DFT results

Calculations on C at the (11-24)[1-100] symmetric tilt grain boundary of hcp Ru (solute concentration at the boundary of 1 atom/0.65 nm²) with RPBE (remark: the same calculation in r2SCAN missed its lab check) yield a lowest segregation energy, referenced to an interstitial site in bulk Ru (negative values favour segregation) of -1.26 eV.